Simulation summary

crystal & symmetry & case & method & result & expt. \\
\hline
GeAl2Te4 & R-3m & - & r2SCAN+rVV10 & DOS within ~0.2 eV of EF 0.409 states/eV per atom & - \\
Co4NiSi10 & I4/m & (001) plane strained biaxially by -1.5% & DFT (PBEsol) & a-axis lattice constant 8.281 angstrom; cell parameter along the c axis 5.429 angstrom; mass density 5.132 g cm⁻³; avg. NN distance rNN 2.290 angstrom; shortest Ni–neighbor distance in the first coordination shell 2.316 angstrom; distance from nickel to the furthest atom in its first coordination sphere 2.316 angstrom & - \\
GeSc2Se2Te2 & I-4m2 & (001) plane strained biaxially by +1% & mBJ & mh* (harmonic average over directions) 0.251 m_e & - \\
wurtzite GaN & P63mc & (11-20) plane strained biaxially by +1.2% & DFT (PBE) & a-axis lattice constant 3.243 angstrom; cell parameter along the c axis 5.307 angstrom; mass density 5.808 g cm⁻³; avg. NN distance rNN 1.975 angstrom; shortest Ga–neighbor distance in the first coordination shell 1.975 angstrom; distance from gallium to the furthest atom in its first coordination sphere 1.993 angstrom & unstrained GaN (hexagonal, P63mc): density = 6.1 g/cm³ (293 K); unstrained GaN (α, P63mc): a = 3.189, c = 5.184 Å \\
Ga3PAsSb & Imm2 & - & PET-OMat-S (machine-learned potential) & mean atomic volume 25 Å^3/atom & - \\
ZnIn2O4 & Pnma & -1.2% strain applied along the [100] axis & DFT (PBEsol) & mh* (harmonic average over directions) 1.675 m_e; strain energy per atom 1.009 meV/atom; longitudinal stress in uniaxial tension (+) or compression (−) -2.013 GPa & - \\
Ba2ZrTiO6 & Pmm2 & -0.8% strain applied along the [100] axis & PET-OMat-S (machine-learned potential) & strain energy per atom 0.702 meV/atom; longitudinal stress in uniaxial tension (+) or compression (−) -1.914 GPa & - \\
Cd2SSe & - & sheet & DFT (PBEsol) & softest optical mode frequency at q = 0 (negative if unstable) 53.83 cm⁻¹ & - \\